formula & symmetry & functional & remark & alloy formation enthalpy from the I-43m parent compounds Tl3VSe4 and Tl3VS4 [meV atom⁻¹] \\
\hline
orthorhombic Tl3VSe2S2 & Fmm2 & r2SCAN0 & doubtful: it includes the strain energy of another functional's geometry & -2.064 \\